DFT results

AlI₃(ads) → AlI₂(ads) + I(ads) on Al₃Sc(111) with mixed Al/Sc termination by rev-vdW-DF2 -> breaking Al-I bond distance at the TS 3.14 angstrom, imaginary frequency of the transition state (magnitude, rigid slab) 25 cm^-1, Bader charge on the adsorbate in the transition state (net) -0.98 e, ZPE(TS) − ZPE(reactant state) 0.00 eV
a-In–Ga–Zn–O with cation ratio In:Ga:Zn = 10:1:1, O atom (bonded to 3 In; 3.86 Å from the defect) at interstitial H (charge -1; as a hydroxyl; nearest metals In at 2.6 Å, Ga at 2.6 Å, Ga at 2.8 Å, In at 2.8 Å and In at 3.1 Å) by r2SCAN (remark: not checked against measurements; a learned potential made the glass; it may ionize in a larger cell; metals trap two of the electrons, and in HSE06 such forms are almost never as stable as charge +1; includes a lasting rearrangement of the glass; without the cell's charged background, about 0.2 eV higher per unit of positive charge; with the core hole its sign may differ) -> initial-state O 1s core-level shift (CLS) from the mean O binding energy in the defect-free film -0.17 eV, initial-state chemical shift of the O 1s XPS binding energy from the same atom's defect-free value -0.05 eV
bare Mo(110), MoCl5 adsorbed on a full inhibitor layer of butylphosphonic acid (bound by BuPO3H2 → PC4H10O3* + ½ H2; 5.9 per nm²), less one molecule per cell,, 1.54 nm² cell by optB88-vdW//r2SCAN+rVV10 (remark: not checked against measurements; the adsorbed precursor is ionized, so this holds only at about one per cell; the reference layer relaxed to a lower form) -> energy of molecular adsorption, with negative values meaning bound -2.13 eV
the gas-phase reaction [TaMe5]2 → 2 TaMe5 by ωB97M-V//PBE0-D3(BJ) (remark: not checked against measurements; the dimer is a loose pair) -> enthalpy of dissociation at 298 K 13.0 kJ mol⁻¹, reaction Gibbs free energy at 298 K and 1 bar -28 kJ mol⁻¹, reaction Gibbs free energy at 500 K and 1 bar -60 kJ mol⁻¹, reaction Gibbs free energy at 700 K and 1 bar -93 kJ mol⁻¹